Simulation summary

* Cs2Na2TiTe4 in #21: PBEsol formation energy -0.9 eV/atom